First-principles data

When Ga1 N1 Zr2 (R3m) is calculated with DFT-r2SCAN, the formation energy per atom is -1.25 eV atom⁻¹.

When a two-dimensional structure of ordered In0.5Al0.5Cl3 is calculated with r2SCAN+D3(BJ)-ATM, the CBM depth below vacuum is 3.78 eV.